Compound  Space group  System  Theory  Electron work function [eV]
Ga4RhLa  Cmcm  (1 3 0) facet  DFT-r2SCAN  4.0